binary-encounter-Bethe (BEB) theory on G0W0 levels//ωB97X-D3(BJ) predicts that gaseous SI2 (name: sulfur diiodide) (remark: not checked against measurements) has an electron-impact TICS at 70 eV of 14.7 Å², an electron-impact TICS at 100 eV of 13.4 Å², an electron-impact TICS at 200 eV of 9.65 Å², an electron-impact TICS at 500 eV of 5.26 Å² and an electron-impact TICS at 1000 eV of 3.09 Å².